Calculated properties

| Formula | System | Theory | Remark | Reactive adsorption energy E_ads vs. gas-phase adsorbate (more negative = stronger binding) [eV] |
|---|---|---|---|---|
| benzaldehyde adsorbed on α-cristobalite SiO2(101) with 2.4 OSiMe3 and 2.4 OH per nm² | coverage 0.61 per nm², reacted: C8H9O (with CH3 from the surface, on Si) | rev-vdW-DF2//r²SCAN+rVV10 | not checked against measurements; one of several forms of this termination; other products may be lower | -1.85 |
| acetylacetone (enol) adsorbed on Si(100)-(2×1), with one NH2 and one H on each dimer, and every NH2 on the same side of the row | coverage 0.85 per nm², reacted: 1 of its O on 1 Si, 1 of its C on 1 Si, inserted into a surface bond, and in the surface 1 Si-Si bond opened | RPBE-D3//r²SCAN+rVV10 | not checked against measurements; other products may be lower | -0.67 |